Crystal	Case	Functional	Remark	Result
monoclinic hafnium oxide	tantalum at an interstitial site (Ta(i)), net spin 1 μB at charge 0 and 0 μB at charge -1	DD-r2SCAN	such values missed their lab check	relaxation energy (charge 0, from the geometry of charge -1) 0.65 eV; Huang Rhys factor (charge 0, from the geometry of charge -1) 17; effective phonon energy (charge 0, along the 0/-1 configuration coordinate) 27 meV; relaxation energy (charge -1, from the geometry of charge 0) 0.62 eV; Huang Rhys factor (charge -1, from the geometry of charge 0) 16; effective phonon energy (charge -1, along the 0/-1 configuration coordinate) 26 meV
beta-silicon nitride	rhodium-on-silicon substitution (RhSi), net spin 3 μB at charge -2 and 2 μB at charge -3, in a metastable form at charge -3	HSE06	one charge is never the lowest (negative U); such values missed their lab check	relaxation energy (charge -2, from the geometry of charge -3) 1.34 eV; Huang Rhys factor (charge -2, from the geometry of charge -3) 52; effective phonon energy (charge -2, along the -2/-3 configuration coordinate) 22 meV; relaxation energy (charge -3, from the geometry of charge -2) 0.70 eV; Huang Rhys factor (charge -3, from the geometry of charge -2) 28; effective phonon energy (charge -3, along the -2/-3 configuration coordinate) 19 meV
α-quartz silica	hydrogen-fluorine pair (H(i)–F(i)), net spin 1 μB at charge +1 and 0 μB at charge 0, in a metastable form at charge 0	DD-r2SCAN	such values missed their lab check	relaxation energy (charge +1, from the geometry of charge 0) 1.92 eV; Huang Rhys factor (charge +1, from the geometry of charge 0) 34; effective phonon energy (charge +1, along the +1/0 configuration coordinate) 51 meV; relaxation energy (charge 0, from the geometry of charge +1) 2.20 eV; Huang Rhys factor (charge 0, from the geometry of charge +1) 34; effective phonon energy (charge 0, along the +1/0 configuration coordinate) 59 meV